* pristine Rh(111), surface Rh atom (bonded to 9 Rh, and to C of the adsorbate; 0.1 Å above the adsorbate-free surface's top heavy atom; one of 4 alike) beside intact adsorbed hexafluorobutadiene, coverage 1.01 per nm²: r²SCAN+rVV10 length of the shortest rhodium–rhodium bond 2.67 Å, d_max(Rh–Rh) 2.75 Å, Rh–C(ads) bond length 2.02 Å